With r²SCAN, we obtain for Ga3FeMn2 (space group #123) a volume of 14 Å³ per atom.